First-principles data

r²SCAN run on LaRh2Sn2 [I4/mmm] finished: Vzz at the La nucleus = -5.25 ×10²¹ V/m², lanthanum electric field gradient (EFG) asymmetry parameter = 0.00, magnitude of the La quadrupole coupling constant = 26.1 MHz, highest-frequency La NQR line = 5.60 MHz, Vzz at the Rh nucleus = -3.49 ×10²¹ V/m², rhodium electric field gradient (EFG) asymmetry parameter = 0.00
r²SCAN run on FeAu2 [C2/m] finished: magnetic moment = 0.00 μB per atom
r²SCAN run on CaReO4Cl·2H2O [Cmcm] finished: slope of Eg versus pressure = 43.1 meV/GPa, calculated band gap volume deformation potential = -1.66 eV, calculated aV (lowest direct gap) = -2.30 eV, hydrostatic bulk modulus = 38.5 GPa
r²SCAN run on PrCu2Sn2 [P4/nmm] finished: wavelength of the reflectance dip = 720 nm, reflectance at the local minimum of the reflection spectrum = 51 %
r²SCAN run on MoFeRh14 [P4/mmm] finished: magnetic moment = 0.00 μB per atom
HSE06 run on CsPaB2O6 [Pmn21] finished: calculated energy gap = 5.25 eV
r²SCAN run on La2Ir2Ga3 [C2/m] finished: real relative permittivity (n² − k²) at 633 nm = -0.18, Im(ε) at 633 nm = 17
r2SCAN+U run on BiNiO3 [P21/m] finished: V/N = 11.6 Å^3/atom
r2SCAN+rVV10 run on Gd2H2BrCl3 [P3m1] finished: m*_DOS (electrons) = 18 m_0, effective conduction band density of states (300 K) = 1.9e+21 cm⁻³, energy offset of the next same-spin conduction band = 0.00 eV, effective mass (holes) = 2.9 m_0, density of states effective mass of holes = 4.1 m_0, valence-band effective DOS at 300 K = 2.1e+20 cm⁻³
r²SCAN run on NbVPd4 [Pmmm] (remark: metallic, and in good metals electrons carry most of the heat) finished: bulk modulus divided by modulus of rigidity = 2.50, vl = 5.30 km/s, transverse elastic wave velocity vt = 2.71 km/s, Debye velocity = 3.03 km/s, Debye temperature = 366 K, κL,min = 0.98 W/m-K
r2SCAN+rVV10 run on BaZnAs [C2/m] finished: shortest Zn–As bond length = 2.50 angstrom, shortest Ba–As bond length = 3.27 angstrom
r2SCAN+U run on NiPdO3 [C2/c] finished: Vzz at the Ni nucleus = 3.77 ×10²¹ V/m², nickel electric field gradient (EFG) asymmetry parameter = 0.48, magnitude of the Ni quadrupole coupling constant = 14.8 MHz, highest-frequency Ni NQR line = 7.67 MHz
HSE06 run on Ac2ScCrO6 [P21/c] finished: max abs(m) in Cr atomic spheres = 2.43 μ_B
r²SCAN run on Ca3Au3Al [C2/m] finished: Ca 3d contribution to N(EF) in states per eV per Ca atom = 0.44, Au 5d contribution to N(EF) in states per eV per Au atom = 0.065, Al 3p contribution to N(EF) in states per eV per Al atom = 0.87
r2SCAN+U run on Na3Cd2FeO6 [C2/m] finished: V/N = 11.9 Å^3/atom
r²SCAN run on ThPd6Hg [P4/mmm] finished: calculated electronic band gap Eg with SOC included = 0.00 eV
r²SCAN run on Ba4Zn3Ga5 [P-6m2] finished: Ga–Ga nearest-neighbor distance = 2.54 angstrom, shortest Zn–Ga bond length = 2.54 angstrom, shortest Ba–Ga bond length = 3.60 angstrom, shortest Ba–Zn bond length = 3.60 angstrom
r2SCAN+rVV10 run on Tl3InNp2S6 [C2/m] finished: shortest In–S bond length = 2.66 angstrom, shortest Np–S bond length = 2.80 angstrom, shortest Tl–S bond length = 3.19 angstrom
r²SCAN run on TiNiPdCu [I-4m2] finished: volume-normalized absorption cross section of a small nanosphere in water (400–700 nm) = 9.8 μm²/μm³, volume-normalized absorption cross section of a small nanosphere in water (700–1350 nm) = 3.0 μm²/μm³
r2SCAN+rVV10 run on Rb2KNpSe4 [P2/m] finished: conduction-band effective mass = 3.20 m_0
r²SCAN run on Zr6FeAs2 [P-62m] finished: logarithmic volume derivative of the magnetic moment = 2.97, hydrostatic bulk modulus = 119 GPa
r²SCAN run on Ca3USc2P6 [C2/m] finished: shortest U–P bond length = 2.66 angstrom, shortest Sc–P bond length = 2.71 angstrom, shortest Ca–P bond length = 2.90 angstrom
r²SCAN run on Sr2NiZn2P3 [P63/mmc] finished: magnitude of the Zn quadrupole coupling constant = 6.34 MHz, highest-frequency Zn NQR line = 1.90 MHz
r²SCAN run on NaAc(CO3)2 [Pmc21] finished: calculated minimum direct band gap = 5.52 eV, calculated electronic band gap Eg with SOC included = 5.47 eV